crystal & symmetry & case & theory & remark & formation enthalpy [eV] \\
\hline
Ca2Ni3ZnSi4 & P-4m2 & neutral Si vacancy (site 3 of 3), 30-atom cell, from the pure elements & OFR2 & doubtful: it includes the strain energy of another functional's geometry & 2.00 \\
ordered Rb$_{0.5}$K$_{0.5}$PbI$_3$ & R3 & neutral H at an interstitial site (H$_\text{i}$), 30-atom cell, from the pure elements & PBEsol & - & 2.02 \\